| Compound | Space group | System | Theory | Result |
|---|---|---|---|---|
| Br3CNaSr3 | I4_132, No. 214 | - | hybrid DFT (HSE06) | theoretical band gap 0.94 eV |
| BaSr2Al2Ge2 | Immm | - | DFT (r2SCAN) | density 4.10 g/cm³; energy above competing phases 3 meV/atom; cohesive energy 3.53 eV/atom; states at Fermi level 0.29 per eV per atom |
| Os3Re | P6_3/mmc, No. 194 | - | r²SCAN, with independent particles | film's extinction coefficient k at 193 nm 3.13; film's refractive index n at 193 nm 1.28 |
| Au4Sb3 | R-3m, No. 166 | - | rev-vdW-DF2 | density 11.98 g/cm³; energy above competing phases 20 meV/atom; states at Fermi level 0.47 per eV per atom |
| ZnGaON | P3m1 | - | hybrid DFT (HSE06) | complexity factor of the electrons in HSE06 1; electron mass in HSE06, in the lightest direction 0.21 mₑ; electron mass in HSE06, in the heaviest direction 0.24 mₑ; assured complexity factor of the electrons in HSE06 1; assured density-of-states mass of the electrons in HSE06 0.22 mₑ; least vertical distance from the electrons' band to the next, near its edge, in HSE06, up to 5 eV 3.63 eV |
| ordered CuSiAs1.5P0.5 | Pmn2_1, No. 31 | - | DFT (r2SCAN) | bulk modulus 85 GPa |
| ReO3-type iron(III) fluoride | Pm-3m, No. 221 | - | r²SCAN+U | shear modulus 52 GPa; Young's modulus 136 GPa |
| zirconium dichloride (ZrCl2) | P6_3/mmc, No. 194 | - | hybrid DFT (HSE06) | theoretical least direct gap 2.01 eV |
| Na2TaNbO4 | P-6m2 | - | hybrid DFT (HSE06) | theoretical band gap 2.02 eV |
| Bi2InO6 | P4_2/mnm, No. 136 | - | r²SCAN+rVV10 | width of the clear window above the lowest plasmon 1.24 eV; width of the hyperbolic range of photon energy 0.00 eV; chroma C* 12; lightness L* 45; redness a* -6; yellowness b* -10 |
| HRh2 | R-3m, No. 166 | - | DFT (r2SCAN) | spin polarisation of the current, negative for the minority spin -19 %; lowest plasma frequency of any direction 7.03 eV; highest plasma frequency of any direction 8.01 eV; resistivity times mean free path 4.4 10⁻¹⁶ Ω m²; resistivity times mean free path, along the best axis 4.1 10⁻¹⁶ Ω m²; resistivity times mean free path, along the worst axis 5.1 10⁻¹⁶ Ω m² |
| Nb5SnTeTi | Pmm2, No. 25 | - | r²SCAN+rVV10 | volume 18.1 Å³ per atom |
| Fe3Ni2 | R-3m | - | G0W0 from PBEsol | lifetime of electrons at 2 eV by G0W0 from PBEsol 2.4 fs; inelastic mean free path of electrons at 2 eV by G0W0 from PBEsol 0.9 nm; inelastic mean free path of electrons at 5 eV by G0W0 from PBEsol 1.1 nm; lifetime of holes at 2 eV by G0W0 from PBEsol 2.3 fs; inelastic mean free path of holes at 2 eV by G0W0 from PBEsol 0.4 nm; ratio of majority to minority electrons' paths at 2 eV by G0W0 from PBEsol 29.3 |
| BaCdOS | Cmcm | - | DFT (r2SCAN) | density 5.68 g/cm³; cohesive energy 4.06 eV/atom |
| ordered Hg0.5Cd0.5Te | R3m, No. 160 | - | DFT (r2SCAN) | formation energy -0.38 eV per atom |
| BiFS | P4/nmm, No. 129 | (211) face | DFT (PBEsol) | surface energy 0.37 J/m² |
| CoIrSb6 | Pn-3 | element: Co | PBEsol+U+V | mean U by linear response 8.62 eV; mean V to the ligands by linear response 0.48 eV |
| Th3Sb4 | I-43d | - | hybrid DFT (HSE06) | formation energy -1.14 eV per atom |
| Al2B2Si | Pnma, No. 62 | - | time-dependent r²SCAN | main peak of electron energy loss by TDDFT 18.7 eV |
| Ca2GeSe3 | Immm | - | r²SCAN+rVV10 | magnetic moment 0.00 μB per atom |
| Au4Nb | I4/mmm, No. 139 | - | DFT (r2SCAN) | shear modulus 30 GPa; Young's modulus 84 GPa |
| Cr3Rh2O12 | Pbcn | - | r²SCAN+U with independent particles and r²SCAN+U's gap | spread of the onset of absorption between polarisations 0.03 eV; electronic permittivity by independent particles 9.32; absorption coefficient at 589 nm 32.43 per μm; limiting solar efficiency of a film 30 nm thick 9.4 % |
| Ba2SrWO6 | I4/m | - | hybrid DFT (HSE06) | magnetic moment 0.00 μB per atom |
| GeIrMo6 | Pm-3, No. 200 | - | anisotropic Eliashberg theory in r²SCAN | superconducting temperature by anisotropic Eliashberg theory in r2SCAN 0.3 K |